Computed values

[GGA-PBEsol] Ru3As7P5 [P1], +3% uniaxial strain along [010], other dimensions held: strain energy per atom = 10.84 meV per atom, longitudinal stress in uniaxial tension (+) or compression (−) = 6.502 GPa
[GGA-PBEsol] Ga4C3 [R-3m], -1.6% biaxial strain in the (0001) plane: strain energy per atom = 8.378 meV per atom, average in-plane stress (tensile positive) = -7.071 GPa